Computed values

formula; space group; functional; alloy formation enthalpy from the F-43m parent compounds ZrAuCu4 and ZrAuNi4 [meV per atom]
ZrAuCu3Ni; R3m; r2SCAN meta-GGA; -0.387